At the HSE06 level, interstitial O near the interface of amorphous HfO2 on amorphous In2O3 (2.5 Å into the amorphous HfO2 from interface 1, bonded to 2 Hf + 1 O at charge +2, bonded to 3 Hf at charge -2) (remark: one site in one model; the defect moves or rebonds away from this site; this method missed its lab check) shows a Fermi contact coupling of 17O at the atom carrying the most spin, charge state -1 of -50.4 MHz.
According to HSE06, an O vacancy with Mg in place of Hf beside it near the interface of monoclinic HfO2(001) on amorphous SiO2 (0.2 Å from interface 1 in m-HfO₂) (remark: one site in one model; this method missed its lab check) has a Fermi contact coupling of 17O at the atom carrying the most spin, charge state +1 of -38.7 MHz.
At the HSE06 level, interstitial O near the interface of amorphous ZrO2 on amorphous Al2O3 (2.6 Å into the amorphous Al2O3 from interface 2, bonded to 2 Al + 1 O at charge +2, bonded to 3 Al at charge -2) (remark: one site in one model; the defect moves or rebonds away from this site; its depth differs with its charge; this method missed its lab check) shows a Fermi contact coupling of 17O at the atom carrying the most spin, charge state -1 of -48.3 MHz.